Computed values

cubic Cu (Fm$\bar{3}$m), freestanding 0.72 nm (100) film, 4 atomic planes, ordered array of 7.8 H adatoms per nm² on the upper surface by r2SCAN meta-GGA => perpendicular offset Δz of H above the highest-lying atom of the film 0.60 Å, d$_{min}$(H_ads–Cu) 1.88 Å
first saddle point on the reaction path for Si–N bond rupture by HF in water-solvated Si(OH)$_3$-NHCH$_3$ (cluster model for SiCN), 3 further explicit waters, etchant at 1 mol/L, associative path; at this point: Si-F forms by ωB97M-V/SMD//B3LYP-D4 => Wiberg bond index (WBI) for the Si-N bond to the departing group 0.50, IAO net charge q(Si) of the central atom 1.89 e, partial charge on the leaving nitrogen from intrinsic atomic orbital analysis -0.63 e, Wiberg index of the developing Si···F bond 0.17
electron-induced dipolar dissociation of gaseous BFCl$_2$ into F⁻ and BCl$_2$⁺ by ωB97M-V//ωB97X-D3(BJ) (remark: not checked against measurements) => thermodynamic threshold (T = 0 K) 11.03 eV
hexagonal Ta$_2$AlC (P6$_3$/mmc), hydrogen trapped by the tantalum vacancy by r2SCAN meta-GGA (remark: not checked against measurements) => base-10 logarithm of the number of vacancies per host atom needed to bind half of the hydrogen atoms at 100 °C -5.6, base-10 logarithm of the number of vacancies per host atom needed to bind half of the hydrogen atoms at 400 °C -3.3, base-10 logarithm of the number of vacancies per host atom needed to bind half of the hydrogen atoms at 800 °C -2.1
Al4Ca (I4/mmm), 0.2 at.% excess Ca by RPBE + dilute-defect thermodynamics (remark: the same calculation in r2SCAN missed its lab check on diffusion in compounds; a lower path may exist) => Q$_{eff}$ (Ca interstitial, ∥ c, 300 °C), formation plus migration 3.40 eV
Si$_2$ adsorbed on the Al/Ni-terminated NiAl(110) surface by RPBE//rev-vdW-DF2 (remark: the same calculation in rev-vdW-DF2 missed its lab check) => formation energy relative to SiH$_4$(g) and H$_2$(g) 0.25 eV
gaseous SF4CF3 by ωB97M-V//ωB97X-D3(BJ) (remark: not checked against measurements) => adiabatic electron affinity E$_{ea}$ 4.27 eV
organosilicate glass (SiCOH) with one methyl group to each Si (modelled as Si22C22O33H66), reaction Si-CH3 + NH3 → Si-NH2 + CH4 of one molecule with one Si-CH3 bond, mean over 3 typical bonds by r²SCAN+rVV10 (remark: this method missed its lab check on reaction energies; the glass is a bond-switching model) => overall reaction energy from the separated molecule and glass to the reacted glass and gaseous by-product (negative if exothermic) -0.70 eV
Ti-doped polar orthorhombic ZrO$_2$ (Pca2₁) with Ti on 6.25% of cation sites, (001) film, -3% biaxial strain, Zr$_{30}$Ti$_2$O$_{64}$ SQS cell, homogeneous polarization switching via Pbcm with O crossing the cation planes by r²SCAN+rVV10 (remark: this method missed its lab check; real films switch at far lower fields) => intrinsic coercive field from the maximum slope of the switching path, forward 12.7 MV/cm, backward intrinsic coercive field (maximum-slope estimate from the switching path) 12.8 MV/cm
hydroxylated α-Al2O3(0001), with 15.3 bridging OH per nm², band of the Hf-O stretch of O bonded to two Al and Hf (mixed with the skeletal bend at Al bonded to six O; Al-O stretch of O bonded to two Al and Hf; one mode per cell) at the reacting site after the step O-H* + HfI4 → O-HfI3* + HI, 1.4 nm² cell by rev-vdW-DF2 (remark: the product may have lower forms) => d$_{avg}$ of the bonds involved in the stretching mode 1.963 Å
aqueous-phase Si–N bond scission via acidic hydrolysis with H$_3$O⁺ at the SiF$_2$-NH site of a SiF$_2$NH(SiH$_2$NH)$_2$ ring cluster representing silicon nitride, 3 extra explicit H2O, [etchant] = 1 M, associative alternative to the lowest pathway found by PBE0-D3(BJ)/SMD//B3LYP-D4 (remark: this method missed its lab check; rough, as a constrained structure stands in for a saddle; ωB97M-V's Si-N barriers are far below those from measured etch rates) => Gibbs energy of activation at 25 °C taken as the largest increase from the reactants or any preceding minimum 63.9 kJ/mol
clean Ru(0001) surface, reaction Ru(EtCp)2 → C14H17Ru* + H* (by C-H scission; Ru(EtCp)2 = bis(ethylcyclopentadienyl)ruthenium) at a full inhibitor layer of butanal (bound by butanal → C4H7O* + ½ H2; 3.8 per nm²), in-plane cell area 1.57 nm² by r²SCAN+rVV10 (remark: not checked against measurements; the inhibitors move aside, over an unknown barrier) => E$_{TS}$ − E(separated reactants) 0.85 eV, energy barrier with respect to the adsorbed state 1.67 eV, transition-state energy difference between the inhibited and uninhibited surfaces (inhibited − uninhibited, each at its best site) 3.15 eV, ΔE$_{rxn}$ (separated reactants → adsorbed products) 0.21 eV